Simulation summary

| Compound | Symmetry | System | Method | Remark | Directional harmonic mean hole mass ⟨1/mh*⟩⁻¹ [m_e] |
|---|---|---|---|---|---|
| Na1 Sc1 Se2 | P3m1, no. 156 | - | DFT-LDA | - | 0.378 |
| As1 C1 F5 N2 O1 Se2 | P2_1/c, no. 14 | with the lattice vectors of CAsF5N2OS2 | r2SCAN+D3(BJ) | doubtful | 4.733 |
| MgCu2SiSe4 | Pmn21 | +4.5% biaxial strain in the (010) plane, other dimensions held | GGA-PBEsol | doubtful | 0.295 |
| CsKCa2Bi2 | P4mm | - | WC | doubtful | 2.686 |